DFT results

Within r²SCAN, the tetragonal dimolybdenum boride (310) surface is found to have a work function Φ of 4.45 eV.

monoclinic ordered FeSe1.5S0.5 in Pm, #6 was studied in r2SCAN+rVV10, where its mass density equals 6.78 g/cm^3, its decomposition energy (negative if stable) equals 22 meV/atom and its cohesion energy equals 3.88 eV atom⁻¹.

TiCoB in Cmcm was studied in PBEsol, where its mass density equals 6.33 g/cm^3, its decomposition energy (negative if stable) equals 141 meV/atom and its total DOS at the Fermi energy equals 0.78 per eV per atom.

Within r²SCAN, Fe2CoPt in Fm-3m is found to have an average volume per atom of 13.0 A^3/atom.